Task: estimate the r2SCAN result for Hf4Ni7Ge6 (Im-3m, no. 229) (ε_[001] = -0.8%, uniaxial).
Answer: mass per unit volume 10.79 g cm⁻³, nearest-neighbor distance averaged over all atoms 2.511 Å, distance from germanium to the closest atom in its first coordination shell 2.425 Å, longest Ge bond length in the first coordination shell 2.480 Å and average transverse strain 0.282 %

Q: What does PBEsol give for HfZr3Se8 (Cmmm, no. 65)?
A: The mass per unit volume is 6.655 g cm⁻³, the nearest-neighbor distance averaged over all atoms is 2.745 Å, the unit cell dimension a is 8.296 Å, the lattice constant b is 13.24 Å, the cell parameter along the c axis is 4.924 Å and the average nearest-neighbor distance at the 4-coordinate Se site is 2.818 Å.

Measurements on SiC (P63mc) find a density of 3.2 g/cm³ (4H) and a = 3.073, c = 10.05 Å (4H).
Q: What does PBEsol give for 4H-silicon carbide?
A: The mass per unit volume is 3.216 g cm⁻³, the nearest-neighbor distance averaged over all atoms is 1.886 Å, the unit cell dimension a is 3.080 Å, the cell parameter along the c axis is 10.08 Å and the minimum distance from Si to any other atom is 1.884 Å.

Q: What does PBEsol give for Zr6VTe2 (P-62m, no. 189)?
A: The mass per unit volume is 7.544 g cm⁻³, the nearest-neighbor distance averaged over all atoms is 2.816 Å, the unit cell dimension a is 7.726 Å, the cell parameter along the c axis is 3.634 Å and the average nearest-neighbor distance at the 6-coordinate V site is 2.622 Å.

Q: What does PBEsol give for Cu2HfVO4 (P4/mmm)?
A: The mass per unit volume is 8.717 g cm⁻³, the nearest-neighbor distance averaged over all atoms is 2.141 Å, the unit cell dimension a is 4.325 Å, the cell parameter along the c axis is 4.282 Å and the average nearest-neighbor distance at the 6-coordinate Cu site is 2.155 Å.

Measurements on MnZrF6 (Fm-3m) find a density of 3.177 g/cm³ (cubic, ordered ReO3 type, X-ray density) and a = 8.162 Å (cubic, ordered ReO3 type, X-ray powder diffraction).
Task: estimate the PBE result for cubic manganese hexafluorozirconate.
Answer: mass per unit volume 3.012 g cm⁻³, nearest-neighbor distance averaged over all atoms 2.039 Å, unit cell dimension a 8.309 Å and average nearest-neighbor distance at the 6-coordinate Mn site 2.128 Å

Task: estimate the PBEsol result for Ni2W3 (Immm).
Answer: mass per unit volume 16.25 g cm⁻³, nearest-neighbor distance averaged over all atoms 2.593 Å, unit cell dimension a 2.627 Å, lattice constant b 3.827 Å, cell parameter along the c axis 13.59 Å and average nearest-neighbor distance at the 14-coordinate Ni site 2.811 Å

Q: What does PBE give for ScTiN2 (Pmmn)?
A: The mass per unit volume is 4.814 g cm⁻³, the nearest-neighbor distance averaged over all atoms is 2.148 Å, the unit cell dimension a is 3.077 Å, the lattice constant b is 4.378 Å, the cell parameter along the c axis is 6.190 Å and the average nearest-neighbor distance at the 6-coordinate Ti site is 2.155 Å.